## m-zirconium(IV) oxide, (Ta_Zr + Ge_Zr) complex, charge 0, spin 1/2, about C1 symmetry, nucleus: Ta with 7 O at 1.96 to 2.25 Å, part of the defect, 3.89 Å from the atom with the most spin
DFT-HSE06 results
remark: transition-metal guests' couplings missed their lab check; this charge is never the stable one; the PAW potential made test molecules' isotropic parts too large; the isotropic part lacks core polarization; in a test radical the isotropic part was over 25% off the all-electron value
smallest-magnitude principal value of the ¹⁸¹Ta hyperfine coupling tensor: -8.96 MHz
intermediate-magnitude principal value of the ¹⁸¹Ta hyperfine coupling tensor: -10.9 MHz
¹⁸¹Ta A-tensor principal component with the largest absolute value: -11.4 MHz

## α-aluminum(III) oxide, Ta_i, charge 0, spin 1/2, about C1 symmetry, nucleus: Ta with 6 O at 2.16 to 2.22 Å and 2 Al at 2.31 Å, part of the defect and with the most spin
DFT-HSE06 results
remark: transition-metal guests' couplings missed their lab check; much of the isotropic part may be the PAW potential's error; the PAW potential made test molecules' isotropic parts too large; the orbital term is left out, and may be large; the isotropic part lacks core polarization; in a test radical the isotropic part was over 25% off the all-electron value
smallest-magnitude principal value of the ¹⁸¹Ta hyperfine coupling tensor: -214 MHz
intermediate-magnitude principal value of the ¹⁸¹Ta hyperfine coupling tensor: -290 MHz
¹⁸¹Ta A-tensor principal component with the largest absolute value: -362 MHz